First-principles data

TaSbF (P3m1, #156) by SevenNet-0 (machine-learned potential) (remark: doubtful: it includes the strain energy of another functional's geometry) → formation energy per atom -0.9 eV/atom